{"formula": "diamond-cubic germanium", "case": "Cr at an interstitial site, q = +1, 5 unpaired spins", "xc": "DFT (PBEsol)", "remark": "the host's gap nearly or wholly closes in this functional; rough, as an atom is too loosely held to be harmonic; sensitive to a small gap between the defect's levels", "direction-independent on-site spring constant k of chromium [eV/Å²]": 3.1}